Compound & Symmetry & Functional & Formation energy [eV/atom] \\
\hline
CdZn2Te3 & P31m, #157 & r2SCAN & -0.55 \\
CaZrP2O8 & P-3m1, #164 & HSE06 & -2.89 \\